DFT results

- PtAs (space group P63/mmc): DFT (PBE) calculated bandgap energy 0.00 eV